According to DFT-PBEsol, Al3PAs2 (Imm2) ([010] axis strained uniaxially by -1%) has a reciprocal of the direction-averaged inverse hole effective mass of 0.272 mₑ, a strain-induced change in total energy of 0.804 meV atom⁻¹ and an applied uniaxial stress (σ > 0 for tension) of -1.132 GPa.
According to DFT-PBEsol, MgCd2Zn3Se6 (P31m) ([1-100] axis strained uniaxially by +2.4%) has a reciprocal of the direction-averaged inverse hole effective mass of 0.282 mₑ.
According to DFT-PBEsol, YScInN3 (Imm2) (remark: doubtful) has a reciprocal of the direction-averaged inverse hole effective mass of 0.649 mₑ.
According to CHGNet 0.3.0 (machine-learned potential), Fe2PBi (P-6m2) (at 5 GPa) has a mean atomic volume of 15 A^3/atom.